* reaction CCHCHC(CH)CHC* + O* → CCHCHC(C)CHC* + OH* on the Rh(111) surface: RPBE//rev-vdW-DF2 (remark: not checked against measurements) reaction energy E$_{rxn}$, non-interacting separate adsorbates 0.01 eV
* amorphous In-Ga-Zn oxide (In:Ga:Zn = 2:3:1), O atom (bonded to 1 Ga and 3 Zn; 3.22 Å from the defect) at an O vacancy holding one H (charge +1; as H on metal; the missing O was bonded to 1 In, 2 Ga and 1 Zn; nearest metals Ga at 2.0 Å, Ga at 2.2 Å, Zn at 2.2 Å, In at 2.6 Å and Ga at 2.9 Å): r2SCAN (remark: not checked against measurements; a learned potential made the glass; includes a lasting rearrangement of the glass; without the cell's charged background, about 0.2 eV higher per unit of positive charge; with the core hole its sign may differ) O 1s XPS binding energy shift (initial-state approximation) referenced to the mean of all O sites in the defect-free film 0.71 eV, change in the atom's initial-state O 1s binding energy on introducing the defect 0.10 eV
* gas-phase ion-pair formation e⁻ + GaMe2(OAc) → GaMe2⁺ + OAc⁻ + e⁻: ωB97M-V//ωB97X-D3(BJ) (remark: not checked against measurements) thermodynamic threshold energy at 0 K 7.73 eV
* reaction Al(CH3CH(CH2)CH3)2(EtCp)* → Al(CH3CH(CH2)CH3)(EtCp)* + CH3CH(CH2)CH3* on Al/Ni-terminated NiAl(110): harmonic transition-state theory on r²SCAN+rVV10//rev-vdW-DF2 (remark: the same calculation in rev-vdW-DF2 missed its lab check on barriers) log10 of the forward rate constant in s⁻¹ at 200 °C 11.3, log10 of the forward rate constant in s⁻¹ at 300 °C 11.5, log10 of the forward rate constant in s⁻¹ at 400 °C 11.6, log10 of the site-normalized backward rate constant in s⁻¹ at unit coverages, 300 °C 7.0, log10 of the probability of reaction per surface impingement from the gas at 300 °C 0.0